Calculated properties

monoclinic Cs$_{3}$TlIn$_{2}$O$_{6}$ [C2/m, monoclinic]
functional: HSEsol
remark: doubtful: it includes the strain energy of another functional's geometry
mixing enthalpy with respect to R$\bar{3}$m CsTlO$_{2}$ and R$\bar{3}$m CsInO$_{2}$: 0.902 meV/atom